| Crystal | Space group | Case | Theory | Remark | Result |
|---|---|---|---|---|---|
| (11$\bar{2}$0)-oriented CrV$_{2}$MoN$_{4}$ surface | P3m1, No. 156 | 6.8 Å film | PBEsol | - | density of states N(E) averaged over approximately E$_{F}$ ± 0.2 eV 0.685 states/eV per atom |
| Ga4B3As7 | Cm | neutral Ga vacancy (site 1 of 4), 42-atom cell, from the pure elements | r²SCAN+D3(BJ)-ATM | doubtful: it includes the strain energy of another functional's geometry | energy of formation 2.19 eV |